Computed values

Crystal, Symmetry, Case, Method, Remark, Result
hydroxylated α-phase Al₂O₃(0001) at 15.3 bridging OH per nm², -, "reaction O-H* + (O)2Zr(C5H5)(NMe2)* → (O)3Zr(C5H5)* + HNMe2 (later ligand exchange; following O-H* + ZrCp(NMe2)3 → O-Zr(C5H5)(NMe2)2* + HNMe2 and then O-H* + O-Zr(C5H5)(NMe2)2* → (O)2Zr(C5H5)(NMe2)* + HNMe2; the grafted Zr is bonded to three O of the surface), 1.37 nm² supercell", r2SCAN+rVV10, the proton has already passed before the step; the starting fragment isn't quite the equation's, "reaction-induced change in the cell's outward surface dipole, with any gaseous byproduct removed, relative to the surface before the step -0.18 e Å"
bare (0001)-oriented Ru, -, "band of the C-H stretch of CH3 bonded to Si (the higher in wavenumber of 2 such; one mode per cell) at the reacting site after the step SiMe3* → SiMe2* + Me* (earlier: SiMe3(NMe2) dissociates at its bond to NMe2), cell area 1.0 nm²", r2SCAN+rVV10, not checked against measurements; the product may have lower forms, "infrared intensity I_⊥ (per cell, field perpendicular to the surface plane) 5.2 km/mol"
(101)-oriented alpha-cristobalite SiO₂ with 4.9 Q3 Si-OH surface sites per nm², -, "band of the O-H stretch of OH bonded to Si (one mode per cell) at the reacting site after the step Ta-O-H* + HfCl4 → Ta-O-HfCl3* + HCl (earlier: TaCl5 binds at O-H and loses Cl as HCl, then H2O replaces the grafted group's Cl with OH, releasing HCl (four times)), cell area 1.6 nm²", rev-vdW-DF2, not checked against measurements; the product may have lower forms, "infrared intensity I_⊥ (per cell, field perpendicular to the surface plane) 2.8 km/mol"
amorphous In-Ga-Zn oxide (In:Ga:Zn = 1:4:1), -, "O atom (bonded to 2 Ga and 1 Zn; to 3 Ga and 1 Zn without the defect; 2.68 Å from the defect) at an O vacancy (charge 0; the missing O was bonded to 1 In, 1 Ga and 1 Zn; nearest metals In at 2.3 Å, Zn at 2.3 Å, Ga at 2.6 Å, Ga at 2.6 Å and Zn at 3.2 Å)", HSE06 on r2SCAN geometries, such values missed their lab check; a learned potential made the glass; it may ionize in a larger cell; includes a lasting rearrangement of the glass, ¹⁷O quadrupole coupling C_Q (eQV_zz/h) 5.37 MHz
amorphous indium zinc oxide with an atomic In:Zn ratio of 2:1, -, "O atom (bonded to 3 In; 2.35 Å from the defect) at an O vacancy (charge +2; the missing O was bonded to 4 In; nearest metals In at 2.1 Å, In at 2.3 Å, In at 2.5 Å, In at 2.6 Å and In at 3.3 Å)", LAK on r2SCAN geometries, such values missed their lab check; a learned potential made the glass, ¹⁷O quadrupole coupling C_Q (eQV_zz/h) 4.43 MHz
"hydroxylated monoclinic HfO₂(1̄11) slab carrying 2.3 terminal OH groups, 2.3 bridging OH groups and 2.3 H₂O molecules per square nanometer of surface", -, "surface Hf atom (bonded to 6 O, and to O of the adsorbate; 1.9 Å below the adsorbate-free surface's top heavy atom) beside the adsorbed product of the step O-H* + Ti(OiPr)4 → O-Ti(OiPr)3* + iPrOH, surface coverage 0.76 nm⁻²", r2SCAN on r2SCAN+rVV10 geometries, the product may have lower forms, "Q_Bader of Hf (ground state) 2.65 e; Bader atomic charge q(Hf) in the core-hole final state, hole charge counted 2.80 e"
unsupported 4-cation-layer (101) slab cleaved from ferroelectric o-Hf₀.₅Zr₀.₅O₂ (Pca21), -, "(1×2) slab polarized along c, alternating planes of hafnium and zirconium, 1 O²⁻ per 74 Å² cell taken from the negative face and placed on the positive face", r2SCAN+rVV10, not checked against measurements; it may have no barrier to the lower form; only metastable; the k-mesh can miss a band edge, "EA (bulk band edge, negative polar face) 2.42 eV"
amorphous indium gallium zinc oxide with an atomic ratio of In:Ga:Zn = 2:1:3, -, "Zn atom (bonded to 5 O; 2.06 Å from the defect) at an O vacancy (charge +2; the missing O was bonded to 1 In and 3 Zn; nearest metals Zn at 1.9 Å, Zn at 2.1 Å, In at 2.5 Å, Zn at 2.6 Å and Zn at 3.1 Å)", HSE06 on r2SCAN geometries, such values missed their lab check; a learned potential made the glass, ⁶⁷Zn quadrupole coupling C_Q (eQV_zz/h) 11.7 MHz
silicon nitride wet-etch step in which two HF molecules cleave the Si-N bond of the model cluster Si(NHSiH₃)(NH₂)₂-NH₂ in water, -, associative route in 1 M pre-associated etchant with 3 extra explicit solvent waters, LC-ωPBE-D3(BJ)/SMD//B3LYP-D4, this method missed its lab check; the change with temperature is unreliable; ωB97M-V's Si-N barriers are far below those from measured etch rates, common logarithm of the transition-state theory (TST) rate per bond per second with 1 molar pre-associated etchant at 80 °C 6.1
wurtzite ZnO co-doped with Li (4.17% of cation sites) and Y (4.17% of cation sites), -, "no applied stress, one quasirandom Zn₄₄Li₂Y₂O₄₈ supercell, lowest-energy route found for polarity inversion of 48 f.u., path unconstrained", HSE06 on r2SCAN+rVV10 geometries, -, computed bandgap (at the transition state) 2.70 eV
wurtzite AlN co-doped with Mg (8.33% of cation sites) and Si (8.33% of cation sites), -, "ε = +2% (biaxial), (0001) film, Al₄₀Mg₄Si₄N₄₈ SQS supercell, collective wurtzite-to-wurtzite inversion via the layered-hexagonal geometry", r2SCAN+rVV10, -, mean anion–cation relative displacement 1.109 Å; path-averaged dynamical charge of the anion -3.03 e
amorphous In-Ga-Zn oxide (In:Ga:Zn = 3:2:1), -, "O atom (bonded to 2 In and 2 Zn; 3.01 Å from the defect) at interstitial H (charge -1; as a hydroxyl; nearest metals Ga at 2.5 Å, In at 2.6 Å, Zn at 2.6 Å, Zn at 3.0 Å and In at 3.1 Å)", HSE06 on r2SCAN geometries, "such values missed their lab check; a learned potential made the glass; it may ionize in a larger cell; metals trap two of the electrons, and in HSE06 such forms are almost never as stable as charge +1; includes a lasting rearrangement of the glass; the sign means little, as η is near 1", ¹⁷O quadrupole coupling C_Q (eQV_zz/h) -2.48 MHz
product complex for the gas-phase ligand-exchange reaction SiBr₄ + Al(C₂H₅)₃ → SiBr₃CH₂CH₃ + Al(C₂H₅)₂Br, -, singlet spin state, PBE0-D3(BJ)//ωB97X-D3(BJ), not checked against measurements, enthalpy relative to the separated reactants at 298 K -165.1 kJ mol⁻¹
MoO₂Br₂ + CH₃SH → MoO₂(CH₃S)Br + HBr (gas-phase protonolysis), -, -, transition-state theory with Eckart tunneling on ωB97M-V//ωB97X-D3(BJ), this method missed its lab check on rates, log10 of the high-pressure-limit rate constant (cm³ molecule⁻¹ s⁻¹) at 100 °C -23.6; log10 of the high-pressure-limit rate constant (cm³ molecule⁻¹ s⁻¹) at 200 °C -21.7; log10 of the high-pressure-limit rate constant (cm³ molecule⁻¹ s⁻¹) at 300 °C -20.4; log10 of the high-pressure-limit rate constant (cm³ molecule⁻¹ s⁻¹) at 400 °C -19.5
hexagonal ZnO (zinc monoxide), "P6₃mc, #186", "wurtzite, [21̄1̄0] tension at a fixed hydrostatic pressure of 8 GPa, other stress components relaxed, stress and strain relative to the hydrostatic state", PBEsol, not checked against measurements, ideal tensile strength (first maximum of the true stress) 10.6 GPa; ε_eng at peak tensile stress 14.6 %
diamond cubic Si, Fd-3m, "Se on Si's site next to interstitial Ni, charge +1, spin 1/2, about Cs symmetry", HSE06, probably depends on the cell's size, sum of Ni atomic spin populations 0.08 electrons; sum of Se atomic spin populations 0.05 electrons; sum of Si atomic spin populations 0.88 electrons
Zn6 cluster on freestanding monolayer MoS₂ with one in 16 top S atoms missing, -, "most stable configuration found, no reaction with the surface", HSE06+D3(BJ)//r2SCAN+rVV10, "the same calculation in r2SCAN+rVV10 missed its lab check; each separated part has a vacancy of its own; a larger cell may hold a lower, longer shape", cluster binding energy per atom vs. separated adatoms on the surface (positive = bound) -0.53 eV; energy cost of dividing into two surface-bound clusters with 4 and 2 atoms -0.80 eV
cubic yttrium sesquioxide, -, "Ge-for-Y substitution (Ge(Y)), charge 0, spin 1/2, on the Y site with 6 O at a mean 2.28 Å, about C3 symmetry, nucleus: O with 3 Y at 2.17 to 2.23 Å, 2.62 Å from the atom with the most spin, mean of 3 alike", r2SCAN on HSE06 geometries, this charge is never the stable one; in a test radical the isotropic part was over 25% off the all-electron value, a_iso(¹⁷O) -41.7 MHz; electron–nuclear dipolar coupling constant T for ¹⁷O (A∥ = A_iso + 2T) -8.85 MHz
monoclinic InGaZnO₄ (indium gallium zinc oxide), "P2/m, #10", "N–H defect pair (N(O)–Hᵢ), cation-ordered structure, O site coordinated by 2 Ga + 2 Zn, average distance 2.03 Å, total magnetic moment 1 μB for q = +1 and 0 μB for q = 0, metastable configuration for q = 0", HISS, one charge is never the lowest (negative U); the pair isn't bound at some charges; such values missed their lab check, "vertical PL energy, conduction band electron captured by the defect at q = +1 0.49 eV; vertical photoionization energy for electron emission from charge state 0 3.32 eV; photon energy of vertical emission on hole capture at charge 0, if radiative 0.73 eV; vertical absorption energy for exciting a valence band electron to the defect at charge +1 3.55 eV"
hexagonal TaN (tantalum(III) nitride), "P6̄m2, #187", "Ir diffusion via vacancies, substitutional on the N site, paired with V_N", r²SCAN, this method missed its lab check, activation energy of diffusion at a fixed vacancy concentration 2.71 eV
Cp/Rh(100), -, surface cell area 1.82 nm², RPBE//rev-vdW-DF2, "not checked against measurements; at best metastable in rev-vdW-DF2; a forced packing, past saturation", "average formation energy per adsorbate at a coverage of 4.4 nm⁻², relative to gas-phase CH₄ and H₂ 6.71 eV"
"ZnO:Li,Al (25 and 25 cat%, respectively), layered hexagonal structure with the layers fixed flat", -, "fully relaxed, single Zn₂₄Li₁₂Al₁₂O₄₈ SQS", r2SCAN+rVV10, not checked against measurements, cell length a 3.377 Å; c-axis lattice parameter 4.200 Å
water attack on Si(SiH₃)₃-H (a cluster analogue of silicon) with Si–H bond rupture in aqueous media, -, "1 further explicit water, in pure water, direct path with no adduct", r2SCAN-D4/SMD//B3LYP-D4, this method missed its lab check; the change with temperature is unreliable, log10 of the Eyring rate constant per bond (s⁻¹) in pure water at 80 °C -11.2; log10 of the Eyring rate constant per bond (s⁻¹) in pure water at 160 °C -8.0
clean GaN(101̄0) surface, -, "N atom (bonded to N and O) of intact adsorbed N2O, surface coverage 1.01 nm⁻²", PBEsol ΔSCF on r2SCAN+rVV10 geometries, "not checked against measurements; less sure, as electrons probably drifted into a level that the hole pulls down", core-level N 1s binding-energy shift (relative to N bonded to N and O in gaseous N2O) -6.95 eV